r2SCAN on HSE06 geometries run on 3C-silicon carbide, rhodium replacing silicon (Rh_{Si}), 3C polytype, charge -1, spin 1, about Cs symmetry, nucleus: C with 4 Si at 1.88 to 1.90 Å, 4.76 Å from the atom with the most spin, mean of 4 alike, the higher in isotropic coupling's size of 2 such (remark: the ground state is unsure; in a test radical the isotropic part was over 25% off the all-electron value) finished: isotropic ¹³C hyperfine coupling constant = 7.76 MHz, ¹³C anisotropic hyperfine parameter b (A∥ = a + 2b) = 0.42 MHz
HSE run on cubic carbon (Fd-3m, #227), substitutional Mn, charge 0, spin 1/2, about D2d symmetry, nucleus: C with 4 C at 1.54 to 1.55 Å, 2.96 Å from the atom with the most spin, mean of 8 alike finished: isotropic ¹³C hyperfine coupling constant = -1.31 MHz, ¹³C anisotropic hyperfine parameter b (A∥ = a + 2b) = 0.83 MHz, N↑ − N↓ in the atom's Voronoi cell = -0.001 electrons, atomic p spin population ρ_p (PAW sphere) = -0.001 electrons